Computed values

Within MGGAC, CO2 in P42/mnm (at 1.5 GPa) is found to have a calculated E$_{gap}$ of 7.85 eV.
cubic GaS$_{8}$V$_{4}$ (under biaxial strain of +1.5% in the (001) plane) was studied in LAK, where its mean density of states in a window of roughly ±0.4 eV centred on E$_{F}$ equals 0.662 states/eV per atom.